Calculated properties

r2SCAN shifted to the HSE06 gap+SOC predicts that Y3BiO6 (Cmc2_1, #36) has a long-wavelength limit of the optical refractive index n_∞ of 2.19, a high-frequency dielectric constant of 4.81, an index of refraction at 589 nm of 2.33, a static electronic birefringence of 0.105, a birefringence Δn at 589 nm of 0.108 and a threshold energy for direct absorption of 1 per micrometer of 2.43 eV.
r2SCAN+U+rVV10 shifted to the HSE06 gap gives Cd2FeI6 (C2/m, #12) a long-wavelength limit of the optical refractive index n_∞ of 2.24, a high-frequency dielectric constant of 5.02, an index of refraction at 589 nm of 2.35, a static electronic birefringence of 0.067, a birefringence Δn at 589 nm of 0.085 and an Abbe number of 14.
r2SCAN+rVV10 shifted to the HSE06 gap predicts that BaCaBr4 (P2/c) has a long-wavelength limit of the optical refractive index n_∞ of 1.79, a high-frequency dielectric constant of 3.20, an index of refraction at 589 nm of 1.82, a static electronic birefringence of 0.018, a birefringence Δn at 589 nm of 0.020 and an Abbe number of 34.
r2SCAN+rVV10 shifted to the HSE06 gap gives C12H7BrCl2O3S (P-1) a long-wavelength limit of the optical refractive index n_∞ of 1.81, a high-frequency dielectric constant of 3.28, an index of refraction at 589 nm of 1.86, a static electronic birefringence of 0.270, a birefringence Δn at 589 nm of 0.302 and an Abbe number of 23.
r2SCAN+rVV10 shifted to the HSE06 gap predicts that RbPrSe4 (P4/nbm, #125) has a long-wavelength limit of the optical refractive index n_∞ of 2.54, a high-frequency dielectric constant of 6.47, an index of refraction at 589 nm of 2.83, a static electronic birefringence of 0.469, a birefringence Δn at 589 nm of 0.658 and a threshold energy for direct absorption of 1 per micrometer of 2.28 eV.
r2SCAN+rVV10 shifted to the HSE06 gap predicts that C15H18FeLiN (P-1, #2) has a long-wavelength limit of the optical refractive index n_∞ of 1.75, a high-frequency dielectric constant of 3.08, an index of refraction at 589 nm of 1.78, a static electronic birefringence of 0.101, a birefringence Δn at 589 nm of 0.120 and an Abbe number of 40.
r2SCAN+rVV10 shifted to the HSE06 gap gives C18H20CuN6O10 (P-1, #2) a long-wavelength limit of the optical refractive index n_∞ of 1.68, a high-frequency dielectric constant of 2.83, an index of refraction at 589 nm of 1.71, a static electronic birefringence of 0.289, a birefringence Δn at 589 nm of 0.320 and an Abbe number of 29.
r2SCAN shifted to the HSE06 gap gives Th2Np2N7 (Fd-3m, #227) a long-wavelength limit of the optical refractive index n_∞ of 3.09, a high-frequency dielectric constant of 9.53, an index of refraction at 589 nm of 3.46, a threshold energy for direct absorption of 1 per micrometer of 1.95 eV, a calculated absorption threshold measured from the band-gap energy of 0.47 eV and a threshold energy for direct absorption of 10 per micrometer of 2.49 eV.
r2SCAN+rVV10 shifted to the HSE06 gap gives Ba2GeAsN (P21/m) a long-wavelength limit of the optical refractive index n_∞ of 3.36, a high-frequency dielectric constant of 11.3, an index of refraction at 589 nm of 3.38, a static electronic birefringence of 0.912, a birefringence Δn at 589 nm of 0.735 and a threshold energy for direct absorption of 1 per micrometer of 0.76 eV.
r2SCAN+rVV10 shifted to the HSE06 gap predicts that C15H17N3O5 (P2_1, #4) has a long-wavelength limit of the optical refractive index n_∞ of 1.67, a high-frequency dielectric constant of 2.79, an index of refraction at 589 nm of 1.70, a static electronic birefringence of 0.252, a birefringence Δn at 589 nm of 0.275 and an Abbe number of 37.
r2SCAN+rVV10 shifted to the HSE06 gap gives RbKBe2Cl6 (C2/c, #15) a long-wavelength limit of the optical refractive index n_∞ of 1.56, a high-frequency dielectric constant of 2.44, an index of refraction at 589 nm of 1.58, a static electronic birefringence of 0.047, a birefringence Δn at 589 nm of 0.049 and an Abbe number of 54.
r2SCAN+U+rVV10 shifted to the HSE06 gap predicts that CaMn5Cl12 (C2/m, #12) has a long-wavelength limit of the optical refractive index n_∞ of 1.79, a high-frequency dielectric constant of 3.22, an index of refraction at 589 nm of 1.82, a static electronic birefringence of 0.045, a birefringence Δn at 589 nm of 0.048 and an Abbe number of 41.
r2SCAN+rVV10 shifted to the HSE06 gap predicts that RbKPaBr6 (P-31c) has a long-wavelength limit of the optical refractive index n_∞ of 1.64, a high-frequency dielectric constant of 2.70, an index of refraction at 589 nm of 1.67, a static electronic birefringence of 0.008, a birefringence Δn at 589 nm of 0.009 and an Abbe number of 39.
r2SCAN+rVV10 shifted to the HSE06 gap predicts that HfS3 (P21/m) has a long-wavelength limit of the optical refractive index n_∞ of 2.70, a high-frequency dielectric constant of 7.27, an index of refraction at 589 nm of 2.92, a static electronic birefringence of 0.285, a birefringence Δn at 589 nm of 0.348 and a threshold energy for direct absorption of 1 per micrometer of 2.38 eV.
r2SCAN+U shifted to the HSE06 gap predicts that MnTaVO6 (P-31c, #163) has a long-wavelength limit of the optical refractive index n_∞ of 2.63, a high-frequency dielectric constant of 6.92, an index of refraction at 589 nm of 3.57, a static electronic birefringence of 0.171, a birefringence Δn at 589 nm of 0.104 and a threshold energy for direct absorption of 1 per micrometer of 2.08 eV.
r2SCAN shifted to the HSE06 gap predicts that Ag5ZnF8 (I-4) has a long-wavelength limit of the optical refractive index n_∞ of 2.11, a high-frequency dielectric constant of 4.43, an index of refraction at 589 nm of 3.34, a static electronic birefringence of 0.374, a birefringence Δn at 589 nm of 2.005 and a threshold energy for direct absorption of 1 per micrometer of 1.91 eV.
r2SCAN+rVV10 shifted to the HSE06 gap predicts that Sr2Sb (P4/nmm, #129) has a long-wavelength limit of the optical refractive index n_∞ of 3.22, a high-frequency dielectric constant of 10.4, an index of refraction at 589 nm of 3.44, a static electronic birefringence of 0.038, a birefringence Δn at 589 nm of 0.046 and a threshold energy for direct absorption of 1 per micrometer of 0.96 eV.
r2SCAN+rVV10 shifted to the HSE06 gap predicts that C5H8FNO2 (P2_12_12_1, #19) has a long-wavelength limit of the optical refractive index n_∞ of 1.59, a high-frequency dielectric constant of 2.53, an index of refraction at 589 nm of 1.60, a static electronic birefringence of 0.061, a birefringence Δn at 589 nm of 0.065 and an Abbe number of 71.
r2SCAN+rVV10 shifted to the HSE06 gap gives C14H13F3O5 (P-1, #2) a long-wavelength limit of the optical refractive index n_∞ of 1.65, a high-frequency dielectric constant of 2.73, an index of refraction at 589 nm of 1.68, a static electronic birefringence of 0.158, a birefringence Δn at 589 nm of 0.179 and an Abbe number of 34.
r2SCAN+rVV10 shifted to the HSE06 gap gives Ba2SrCa3Te6 (C2/m, #12) a long-wavelength limit of the optical refractive index n_∞ of 2.39, a high-frequency dielectric constant of 5.73, an index of refraction at 589 nm of 2.59, a static electronic birefringence of 0.013, a birefringence Δn at 589 nm of 0.023 and a threshold energy for direct absorption of 1 per micrometer of 2.98 eV.
r2SCAN+rVV10 shifted to the HSE06 gap predicts that Cs2CePmSe4 (P2/m, #10) has a long-wavelength limit of the optical refractive index n_∞ of 2.10, a high-frequency dielectric constant of 4.41, an index of refraction at 589 nm of 2.17, a static electronic birefringence of 0.071, a birefringence Δn at 589 nm of 0.086 and a threshold energy for direct absorption of 1 per micrometer of 3.01 eV.
r2SCAN shifted to the HSE06 gap predicts that K5AlW6O22 (C2, #5) has a long-wavelength limit of the optical refractive index n_∞ of 1.87, a high-frequency dielectric constant of 3.48, an index of refraction at 589 nm of 1.90, a static electronic birefringence of 0.046, a birefringence Δn at 589 nm of 0.048 and an Abbe number of 33.
r2SCAN+rVV10 shifted to the HSE06 gap gives rubidium germanium iodide (P2_12_12_1, #19) a long-wavelength limit of the optical refractive index n_∞ of 2.35, a high-frequency dielectric constant of 5.53, an index of refraction at 589 nm of 2.54, a static electronic birefringence of 0.079, a birefringence Δn at 589 nm of 0.123 and an Abbe number of 8.5.
r2SCAN+rVV10 shifted to the HSE06 gap gives MgHgTe2 (Pmn2_1, #31) a long-wavelength limit of the optical refractive index n_∞ of 2.76, a high-frequency dielectric constant of 7.63, an index of refraction at 589 nm of 3.30, a static electronic birefringence of 0.069, a birefringence Δn at 589 nm of 0.403 and a threshold energy for direct absorption of 1 per micrometer of 1.46 eV.
r2SCAN shifted to the HSE06 gap predicts that CsSmMo2O8 (P-3m1) has a long-wavelength limit of the optical refractive index n_∞ of 1.76, a high-frequency dielectric constant of 3.08, an index of refraction at 589 nm of 1.79, a static electronic birefringence of 0.036, a birefringence Δn at 589 nm of 0.037 and an Abbe number of 31.
r2SCAN shifted to the HSE06 gap predicts that CsKCrO4 (P2_1/m, #11) has a long-wavelength limit of the optical refractive index n_∞ of 1.82, a high-frequency dielectric constant of 3.30, an index of refraction at 589 nm of 1.86, a static electronic birefringence of 0.022, a birefringence Δn at 589 nm of 0.024 and an Abbe number of 23.
r2SCAN shifted to the HSE06 gap+SOC gives Li2Pb3Se4 (C2/m, #12) a long-wavelength limit of the optical refractive index n_∞ of 3.61, a high-frequency dielectric constant of 13.0, an index of refraction at 589 nm of 4.33, a static electronic birefringence of 0.156, a birefringence Δn at 589 nm of 0.604 and a threshold energy for direct absorption of 1 per micrometer of 1.23 eV.
r2SCAN shifted to the HSE06 gap gives YBi3O6 (R-3, #148) a long-wavelength limit of the optical refractive index n_∞ of 2.24, a high-frequency dielectric constant of 5.03, an index of refraction at 589 nm of 2.34, a static electronic birefringence of 0.060, a birefringence Δn at 589 nm of 0.090 and an Abbe number of 17.
r2SCAN shifted to the HSE06 gap predicts that CsNa2GaF6 (R3, #146) has a long-wavelength limit of the optical refractive index n_∞ of 1.42, a high-frequency dielectric constant of 2.01, an index of refraction at 589 nm of 1.43, a static electronic birefringence of 0.003, a birefringence Δn at 589 nm of 0.003 and an Abbe number of 92.
r2SCAN+rVV10 shifted to the HSE06 gap gives Ga2ThBr6 (Pnnm, #58) a long-wavelength limit of the optical refractive index n_∞ of 2.03, a high-frequency dielectric constant of 4.11, an index of refraction at 589 nm of 2.11, a static electronic birefringence of 0.101, a birefringence Δn at 589 nm of 0.116 and an Abbe number of 17.
r2SCAN+rVV10 shifted to the HSE06 gap predicts that C12H13N3O6 (P2_1, #4) has a long-wavelength limit of the optical refractive index n_∞ of 1.78, a high-frequency dielectric constant of 3.17, an index of refraction at 589 nm of 1.86, a static electronic birefringence of 0.215, a birefringence Δn at 589 nm of 0.305 and an Abbe number of 10.
r2SCAN shifted to the HSE06 gap gives lithium hydroxide chloride (Pnma, #62) a long-wavelength limit of the optical refractive index n_∞ of 1.48, a high-frequency dielectric constant of 2.20, an index of refraction at 589 nm of 1.50, a static electronic birefringence of 0.024, a birefringence Δn at 589 nm of 0.025 and an Abbe number of 57.